amorphous InGaZnO$_{4}$, Zn atom (bonded to 4 O; 2.19 Å from the defect) at an O vacancy (charge 0; the missing O was bonded to 1 In and 3 Zn; nearest metals In at 1.6 Å, Zn at 1.8 Å, Zn at 2.2 Å, Zn at 2.6 Å and In at 3.2 Å) by DFT-r2SCAN (remark: such values missed their lab check; a learned potential made the glass) -> C_Q (e²qQ/h) of ⁶⁷Zn 36.1 MHz, quadrupolar asymmetry parameter η$_{Q}$ 0.45